With HSE, we obtain for interstitial O near the interface of HfO2/SiO2 on Si(001) (0.6 Å into the Si from interface 1, the upper (001) face of Si against SiO2, bonded to 2 Si at charge 0, bonded to 2 Si at charge -2) (remark: one site in one model; its rebonding leaves an atom further out short of a bond; its depth differs with its charge) a length of the O atom's shortest bond, to Si (charge state -1) of 1.636 Å, an intrinsic atomic orbital (IAO) charge of the O atom (charge state -1) of -0.94 e and a largest Hirshfeld spin of one atom, on Si (charge state -1) of 0.41 μB.